infinite-layer CuO2Sr [P4/mmm] / DFT (r2SCAN) (remark: doubtful) / Drude plasma energy ħω_p along the c axis: 0.393 eV
HgMgSe2 [Pmn21] / M06-SX / computed band gap Eg: 1.5 eV
CdGaLiTe3 [Cm] / TPSSh / computed band gap Eg: 1.6 eV
Ag2S5Sr2Th [C2/m] / DFT-PBEsol / hole effective mass (harmonic mean over directions): 0.713 m_0 / Voigt–Reuss–Hill shear modulus: 23.77 GPa / polycrystalline Young's modulus (Hill): 62.03 GPa / Poisson's ratio (Voigt–Reuss–Hill average): 0.305 / polycrystalline longitudinal sound velocity: 3.894 km s⁻¹
AsSSb3Te5 [R3m] / SCAN+rVV10 / atomic volume: 30 Å³/atom
MgCd4SeTe4 [Imm2] / hybrid DFT (HSE06) / computed minimum vertical band gap: 1.710 eV
Cu4Ni2Sb3Sn3 [R32], +3% biaxial strain in the (11-20) plane, other dimensions held / optB88-vdW / DOS within ~0.4 eV of EF: 0.439 states/eV per atom
MnTa5 [P4/mmm] / hybrid DFT (HSE06) / computed band gap Eg: 0.0 eV
CGe4Sn3 [P3m1], at 6 GPa / GFN1-xTB (tight binding) / softest optical mode frequency at q = 0 (negative if unstable): -39.71 cm^-1
As3GaIn3Sb [P3m1] / DFT (r2SCAN) (remark: without LO-TO splitting) / highest Γ-point phonon frequency: 241 cm^-1
Zn3SSeTe [Cm] / DFT (LDA) (remark: doubtful: it includes the strain energy of another functional's geometry) / formation energy: -0.6 eV per atom
AuLaSe2 [Pnnm] / DFT-PBEsol / atomic volume: 27 Å³/atom